Simulation summary

| Formula | System | Method | Remark | Change in spin moment of the ferromagnetic slab upon adsorption [μB per molecule] |
|---|---|---|---|---|
| bare Co(0001) | ordered monolayer of the amine C18H39N (R-NH2 → RNH2*, R = octadecyl), 4.76 molecules per nm², 1 per cell | optB88-vdW on rev-vdW-DF2 geometries | not checked against measurements; uncertain by about 0.2 μB | -0.3 |